Simulation summary

1. CeClF3 (C2/m, monoclinic): r2SCAN electron effective mass in a direction tilted 6 degrees from the a axis 36 m0
2. C14H15N3 (P-1, triclinic): r2SCAN+rVV10 effective electron mass at 23° to the [1−1−1] direction 4.3 m0, effective electron mass at 21° to the [11−1] direction 11 m0, effective electron mass at 7° to the [101] direction 21 m0
3. RbKAu4P2 (I-4m2): r2SCAN+rVV10 in-plane electron effective mass m*ab 0.51 m0, effective mass of electrons along the crystallographic c axis 0.29 m0
4. C7H5AlCl2O2 (P-1): r2SCAN+rVV10 electron effective mass along a direction 11° from the reciprocal axis c* 3.4 m0, electron effective mass me* (7° off the b-axis) 9.0 m0, electron effective mass in a direction tilted 10 degrees from the a axis 26 m0
5. Sr3(SeO3)2Cl2 (C2, monoclinic): r2SCAN electron effective mass along a 1.5 m0, electron effective mass perpendicular to the ab plane 1.8 m0, electron effective mass along the b axis 1.9 m0
6. Fr2K5O2Cl3 (I4/mmm): r2SCAN+rVV10 in-plane electron effective mass m*ab 0.40 m0, effective mass of electrons along the crystallographic c axis 0.49 m0
7. Zn7Mo6O24 (P-1, triclinic): r2SCAN+U CB effective mass me* at 24° from the a* direction 4.6 m0, effective electron mass at 15° to the [11−1] direction 8.4 m0, me* at 13° from the (010) plane normal 26 m0
8. C7H4N2O2S2 (P21/c, monoclinic): r2SCAN+rVV10 electron effective mass along a direction 11° from the reciprocal axis c* 6.8 m0, electron effective mass in a direction tilted 11 degrees from the a axis 16 m0
9. SrCuAlS3 (P21/m, monoclinic): r2SCAN electron effective mass along the b axis 0.27 m0, me* along [101] 0.84 m0, effective electron mass at 6° to the [10−1] direction 1.9 m0
10. PrB3O6 (C2/c): r2SCAN electron effective mass along the b axis 1.5 m0, electron effective mass in a direction tilted 7 degrees from the c axis 2.1 m0, CB effective mass me* at 7° from the a* direction 16 m0
11. Tl2PdI2Cl4 (C2/m, monoclinic): r2SCAN+rVV10 CB effective mass me* at 6° from the a* direction 0.067 m0, electron effective mass in a direction tilted 6 degrees from the c axis 2.6 m0, electron effective mass along the b axis 5.8 m0
12. Cs2PuI5Cl (I4mm, tetragonal): r2SCAN+rVV10 in-plane electron effective mass m*ab 6.1 m0, effective mass of electrons along the crystallographic c axis 20 m0